Computed values

Within Boltzmann equation in r²SCAN, with Se's mass set to 32.1, zinc-blende MgSe [F-43m] (temperature: 300, grain: 20, mass of: Se, mass: 32.1) is found to have an average lattice thermal conductivity at room temperature for a grain size of 20 nm (BTE, r2SCAN, atomic mass of one element modified) of 7.32 W m-1 K-1.

Within Boltzmann equation in r²SCAN+rVV10, with N's mass set to 86.6, wurtzite AlN (temperature: 300, grain: 20, mass of: N, mass: 86.6) is found to have an average lattice thermal conductivity at room temperature for a grain size of 20 nm (BTE, r2SCAN, atomic mass of one element modified) of 21.29 W m-1 K-1.

Within Boltzmann equation in r²SCAN, with Ge's mass set to 118.7, ZnGeN2 [Pmc21] (temperature: 300, grain: 20, mass of: Ge, mass: 118.7) is found to have an average lattice thermal conductivity at room temperature for a grain size of 20 nm (BTE, r2SCAN, atomic mass of one element modified) of 10.72 W m-1 K-1.

MnAlSi [I4mm, #107] (temperature: 300, grain: 20, mass of: Mn, mass: 186.2) was studied in Boltzmann equation in r²SCAN+rVV10, with Mn's mass set to 186.2, where its average lattice thermal conductivity at room temperature for a grain size of 20 nm (BTE, r2SCAN, atomic mass of one element modified) equals 7.40 W m-1 K-1.

Within Boltzmann equation in r²SCAN, with Co's mass set to 27, CoAl3O6 [R3] (temperature: 300, grain: 20, mass of: Co, mass: 27.0) is found to have an average lattice thermal conductivity at room temperature for a grain size of 20 nm (BTE, r2SCAN, atomic mass of one element modified) of 11.48 W m-1 K-1.

Within Boltzmann equation in r²SCAN, with Ge's mass set to 24.3, MgGeO3 ilmenite (temperature: 300, grain: 20, mass of: Ge, mass: 24.3) is found to have an average lattice thermal conductivity at room temperature for a grain size of 20 nm (BTE, r2SCAN, atomic mass of one element modified) of 8.32 W m-1 K-1.